Calculated properties

Q: What does r2SCAN give for LaYAl2O6 in R32 (remark: without LO-TO splitting)?
A: The highest optical phonon frequency at Γ is 767 1/cm.

Q: What does r2SCAN give for NaLuO2 in C2/c (remark: without LO-TO splitting)?
A: The highest optical phonon frequency at Γ is 565 1/cm.

Q: What does r2SCAN give for InO(OH) in Pmn21 (remark: without LO-TO splitting)?
A: The highest optical phonon frequency at Γ is 2665 1/cm.

Q: What does HSE06+D3 give for Pb2OS in P4/nmm (remark: without LO-TO splitting)?
A: The highest optical phonon frequency at Γ is 448 1/cm.